Computed values

monoclinic SnPtSe4 (space group C2/m, #12) by PBE+rVV10L => D(EF) 0.125 states/eV per atom